Computed values

Crystal; Symmetry; System; Theory; Density of states within about 0.4 eV of the Fermi level [states/eV per atom]
GaV₃N; Cmcm; -; HSE06; 0.473
SrCaIr2Si2; P4mm; -; PBEsol; 0.488
Cr₄TaSc; F-43m; Ti atom occupying a Sc lattice site, 1/4 substitution; PBEsol; 0.640
Ir₂Ti₂La; I4/mmm; -; PBEsol; 0.880
TaHf; Pm-3m; -; r2SCAN; 1.628
Sn₂Ge₅; P1; neutral Sn vacancy (site 1 of 4), calculated in a cell of 28 atoms; PBEsol; 0.267
VNb₄TaC₃; P3m1; -; AM05; 0.522
Zr3TiC2Sn2; P3m1; neutral Sn-on-Ti antisite, 32-atom cell; optB88-vdW; 0.434